| Crystal | Symmetry | System | Functional | Remark | Result |
|---|---|---|---|---|---|
| In4Al3P5As2 | R3m, No. 160 | - | PBEsol | - | E_f -0.31 eV atom⁻¹ |
| C2H6Cl5TaTe | Cmc21, No. 36 | pressurized to 3 GPa | r2SCAN+D3(BJ) | doubtful | electron effective mass 3.13 mₑ |
| TlInF6 | R-3, No. 148 | - | LDA | - | C33 83.11 GPa; C44 31.46 GPa; Poisson's ratio (Voigt–Reuss–Hill average) 0.374; polycrystalline longitudinal sound velocity 3.706 km/s; S-wave velocity of the polycrystalline material 1.663 km/s; Debye temperature derived from elastic moduli 234.9 K |
| AsSeF | P63mc, No. 186 | - | r2SCAN | - | electron effective mass 0.20 mₑ |
| NpAlGa | P6/mmm, No. 191 | (0001) plane strained biaxially by +3.6% | optB86b-vdW | - | mean density of states in a window of roughly ±0.4 eV centred on EF 1.533 states/eV per atom; spin polarization around the Fermi energy 33.90 %; highest spin moment of any atom 3.701 Bohr magnetons |
| Co3GeSi | Cmcm, No. 63 | -2.4% biaxial (001) strain at constant perpendicular cell length | AM05 | - | mean density of states in a window of roughly ±0.2 eV centred on EF 0.605 states/eV per atom; spin polarization around the Fermi energy -13.08 %; highest spin moment of any atom 0.561 Bohr magnetons |
| V5Pd | P4/mmm, No. 123 | - | PBEsol | - | mean density of states in a window of roughly ±0.2 eV centred on EF 1.105 states/eV per atom |
| AlFeNi2C | P4/mmm, No. 123 | - | PET-OMat-S (machine-learned potential) | - | Voigt–Reuss–Hill shear modulus 92.95 GPa; Young's modulus (Voigt–Reuss–Hill average) 242.7 GPa; C11 388.0 GPa; C12 126.0 GPa; C13 106.0 GPa; C33 417.5 GPa |
| Cd4SeSTe2 | Aem2, No. 39 | - | Stillinger-Weber (force field) | without LO-TO splitting | highest phonon wavenumber at q = 0 (without LO–TO splitting) 340 1/cm |
| PtPdSb4 | P4/mmm, No. 123 | - | PET-OMat-S (machine-learned potential) | - | C44 9.45 GPa; Poisson's ratio (Voigt–Reuss–Hill average) 0.426; polycrystalline longitudinal sound velocity 3.683 km/s; S-wave velocity of the polycrystalline material 1.322 km/s; Debye temperature derived from elastic moduli 154.3 K |
| CaAu3Ni2 | P6/mmm | on the lattice of BaAu3Ni2 | PBEsol | - | bulk modulus B 94 GPa |
| MnFePtCo | Imm2, No. 44 | uniaxially strained by -1.2% along [100] | HSE12s | doubtful: it relaxed to a cell whose proportions differ from the given one's by over 8% | calculated E_gap 0.00 eV |